Simulation summary

According to DFT (PBEsol), Ag$_{2}$EuGaGe (#107) has a theoretical energy gap of 0.0 eV.

At the HISS level, Ga$_{2}$O$_{5}$Si (#58) shows a theoretical energy gap of 6.5 eV.

At the r2SCAN meta-GGA level, AlCu$_{2}$Pt$_{2}$ (#139) shows a theoretical energy gap of 0.0 eV.

At the DD-r²SCANH level, Cd$_{3}$Mg$_{2}$S$_{6}$Zn (#115) shows a theoretical energy gap of 3.6 eV.

According to GW (G0W0 from HSE06), ClH$_{2}$HgN (#51) ([010] axis strained uniaxially by +1%) has a theoretical energy gap of 5.1 eV.

According to SOGGA, Ta$_{4}$W (#166) has a theoretical energy gap of 0.0 eV.

At the r²SCAN50 level, Sr2Nb2Se7 (Cmc21) shows a theoretical energy gap of 2.2 eV.

According to HSE06 hybrid DFT, InGa3P2Sb2 (C2) has a theoretical energy gap of 1.2 eV.

According to HSE06 hybrid DFT, O$_{6}$PbSnTi$_{2}$ (#38) has a theoretical energy gap of 2.5 eV.

At the vdW-DF3-opt2 level, SnSiO4 (Cmmm) (at 10 GPa) shows a theoretical energy gap of 2.7 eV.

At the rVV10 level, ZnPSeS2 (P-1) shows a theoretical energy gap of 1.4 eV.

According to HSE06 hybrid DFT, LN-type O$_{3}$SnZn has a theoretical energy gap of 3.1 eV. Experimentally, it has a band gap of 3.4 eV.

At the optB88-vdW level, MoPt$_{2}$Se$_{8}$Sn (#10) shows a theoretical energy gap of 0.0 eV.

According to HSE12s, bixbyite In$_{2}$O$_{3}$ (#206) (biaxially strained by +1.2% in the (001) plane) has a theoretical energy gap of 2.8 eV. In the lab, unstrained In2O3 (cubic bixbyite, Ia-3) shows an optical gap of 3.75 eV.

According to PBEsol0+SOC, CaMo$_{2}$O$_{8}$Pb (#82) has a theoretical energy gap of 4.4 eV.

At the HSE06 hybrid DFT level, Al$_{2}$GaSb$_{3}$ (#156) (under 4 GPa) shows a theoretical energy gap of 1.5 eV.

According to HSE12, Mg3Cd3SeTe5 (P3m1) has a theoretical energy gap of 2.3 eV.

According to HSE06 hybrid DFT, TaCo2Al (Fm-3m) has a theoretical energy gap of 0.0 eV.

According to HSE06 hybrid DFT, Mg$_{5}$S$_{4}$Se (#139) has a theoretical energy gap of 3.5 eV.

According to DD-r²SCANH+SOC, S$_{2}$SeTe$_{2}$Zn$_{5}$ (#8) (+2% (001) biaxial strain, out-of-plane dimension fixed) has a theoretical energy gap of 2.1 eV.

At the HSE06 hybrid DFT level, AsB$_{2}$NbTa$_{2}$ (#38) shows a theoretical energy gap of 0.0 eV.

According to HSE06 hybrid DFT, La3Zn2Ga (P4/mmm) (-1.5% biaxial strain in the (100) plane) has a theoretical energy gap of 0.0 eV.

According to EV93, HfMoSe2Te2 (P-6m2) has a theoretical energy gap of 0.0 eV.

At the revTPSS level, FeNbP (#216) (same cell size and shape as NbFeAs) shows a theoretical energy gap of 0.6 eV.

At the r2SCAN meta-GGA level, Ac$_{2}$Cs$_{2}$S$_{3}$Se (#6) shows a theoretical energy gap of 2.9 eV.

According to HSE06 hybrid DFT, AgInO$_{5}$S (#15) has a theoretical energy gap of 3.4 eV.

According to DFT (PBEsol), AgBa$_{2}$Fe (#160) has a theoretical energy gap of 0.0 eV.

At the HSE06 hybrid DFT level, O$_{16}$TaV$_{3}$Zn$_{6}$ (#8) shows a theoretical energy gap of 4.7 eV.

According to HSE06 hybrid DFT, Hf2S3Se (Pm) has a theoretical energy gap of 1.6 eV.

According to DFT-LDA, Cu$_{3}$V (#123) has a theoretical energy gap of 0.0 eV.

At the revPBE0 level, AlB$_{2}$InN$_{4}$ (#6) (uniaxially strained by -2.25% along [001], zero transverse strain) shows a theoretical energy gap of 4.5 eV.

According to HSE06 hybrid DFT, Sc$_{2}$Si (#63) has a theoretical energy gap of 0.0 eV.